Computed values

Formula & Symmetry & Theory & max. long-lived d moment (PM state) [Bohr magnetons] & Instantaneous d-shell moment (maximum over sites) [Bohr magnetons] & Ratio of the quasiparticle effective mass to the band mass \\
\hline
cubic WMnFeGa & F-43m, #216 & PBEsol+DMFT & 0.099 & 1.821 & 1.227 \\